Simulation summary

| crystal | space group | system | functional | remark | result |
|---|---|---|---|---|---|
| ZrMn2Pd9 | No. 123 | - | DFT (PBEsol) | - | volume 14.8 Å³/atom |
| Ag3GeF7 | R3m | +1.5% uniaxial strain along [11-20] | hybrid DFT (HSE06) | - | computed band gap 2.61 eV |
| Ag3POSe3 | No. 8 | - | hybrid DFT (HSE06) | - | lattice constant a 9.078 Å; lattice constant b 7.974 Å; lattice constant c 6.963 Å; density 5.376 g/cm³; mean distance to the nearest neighbour 2.159 Å; β of the conventional cell 131.9 ° |
| L12 TiPd3 | - | biaxial ε∥ = +2.4%, (111) plane | SevenNet-l3i5 (machine-learned potential) | - | energy relative to the unstrained cell 13.02 meV/atom; mean in-plane stress, positive in tension 5.397 GPa |
| Au8Zn2Ga | No. 12 | - | hybrid DFT (HSE06) | - | density of states within about 0.4 eV of the Fermi level 0.241 states/eV per atom |
| Ti4IrAu | No. 123 | - | DFT (r2SCAN) | - | formation energy -0.59 eV/atom |
| SO2 | Aea2 | - | DFT (r2SCAN) | - | hole mass (harmonic mean over directions) 2.145 m_e |
| Ta4FeIr3 | No. 139 | in the unit cell of Hf4FeIr3 | rev-vdW-DF2 | - | density of states within about 0.2 eV of the Fermi level 0.978 states/eV per atom; spin polarisation near the Fermi level 2.89 %; largest spin moment on one atom 1.944 μB |
| CaScAg2Ge2 | No. 164 | - | r²SCAN-L | doubtful: it includes the strain energy of another functional's geometry | formation energy -0.44 eV/atom |
| GaAlPAs | No. 25 | - | DFT (PBEsol) | - | lattice constant a 3.932 Å; lattice constant b 3.935 Å; lattice constant c 5.560 Å; density 3.910 g/cm³; mean distance to the nearest neighbour 2.394 Å; shortest distance from As to its first shell of neighbours 2.437 Å |
| Ti2CoRuSi2 | No. 160 | - | HISS | - | computed band gap 0.00 eV |
| C6Cl2N4S2 | P21/c | at 6 GPa | revM06 | - | computed smallest direct gap 3.266 eV |
| MgLa2Zn3 | No. 123 | sheared by +4.5% between the [110] and [001] axes | rev-vdW-DF2 | - | density of states within about 0.2 eV of the Fermi level 0.779 states/eV per atom |
| Bi2Ge2O7 | No. 227 | uniaxial [001] strain of +2.4% | DFT (PBEsol) | doubtful | hole mass (harmonic mean over directions) 2.518 m_e |
| beryllium monoxide | No. 225 | - | TPSS | doubtful: it includes the strain energy of another functional's geometry | energy relative to the P42/mnm structure 394.8 meV/atom |
| Ba3SrGe2O8 | No. 38 | - | hybrid DFT (HSE06) | - | computed band gap 4.29 eV |
| Sc6YInAl4N12 | No. 8 | - | DFT (r2SCAN) | - | density 3.856 g/cm³; mean distance to the nearest neighbour 2.002 Å; lattice constant a 32.74 Å; lattice constant b 3.407 Å; lattice constant c 5.882 Å; β of the conventional cell 100.3 ° |
| Ag4Au5Mn | P2/m | - | BEEF-vdW | not the ground state | computed band gap 0.00 eV |
| HBr3 | No. 11 | - | HSE06+D3(BJ) | - | computed smallest direct gap 2.052 eV; median energy of the optical transitions 7.238 eV |
| Ni2Cu7 | No. 162 | - | DFT (PBEsol) | - | elastic constant C33 325.0 GPa; elastic constant C44 58.60 GPa; Poisson's ratio (Hill average) 0.331; longitudinal speed of sound in a polycrystal 5.432 km/s; transverse speed of sound in a polycrystal 2.732 km/s; elastic Debye temperature 409.6 K |
| trirutile Ta2VO6 | - | biaxial ε∥ = +2%, (001) plane | DFT (r2SCAN) | not the ground state | net magnetic moment 0.33 μB/atom |
| MnFe4Pt3Co4 | No. 47 | - | DFT (PBEsol) | doubtful: it relaxed to a cell whose proportions differ from the given one's by over 8% | lowest optical phonon at the zone centre (negative if imaginary) 76.53 cm⁻¹ |
| Bi3As5Te6 | Pm | +1% biaxial strain in the (001) plane | DFT (r2SCAN) | - | longest distance from Bi to its first shell of neighbours 3.231 Å; strain normal to the (001) plane -1.389 % |
| C18H16O4S2 | P21/c | at 4 GPa | optB86b-vdW | doubtful | mean electron effective mass 5.91 m_e |
| CdHgZn2S4 | No. 121 | - | EV93 | - | mean electron effective mass 0.18 m_e |
| Fe3GaZn2 | P4/mmm | - | DFT (PBEsol) | - | formation energy 0.03 eV/atom |
| BaSr2CaSn2Ti2O12 | No. 160 | - | DD-RSH-CAM | - | computed band gap 5.37 eV |
| TaNbPdTe6 | No. 8 | - | SevenNet-l3i5 (machine-learned potential) | doubtful: it includes the strain energy of another functional's geometry | formation energy -0.40 eV/atom |
| Sc2CrNi9 | No. 123 | uniaxial [001] strain of +1.5% | WC | - | net magnetic moment 0.07 μB/atom |
| Mo2Al3 | No. 139 | biaxial ε∥ = +2.4%, (001) plane | DFT (PBEsol) | - | density of states within about 0.2 eV of the Fermi level 0.515 states/eV per atom; energy relative to the unstrained cell 12.08 meV/atom; mean in-plane stress, positive in tension 5.149 GPa |
| SrAg2SnS3Se | No. 3 | - | DFT (r2SCAN) | - | formation energy -0.86 eV/atom |
| Sc4GeTe3 | No. 221 | - | MACE-MPA-0 (machine-learned potential) | - | shear modulus (Hill average) 37.92 GPa; Young's modulus (Hill average) 94.40 GPa; elastic constant C11 150.6 GPa; elastic constant C12 17.17 GPa; elastic constant C44 25.49 GPa; Poisson's ratio (Hill average) 0.245 |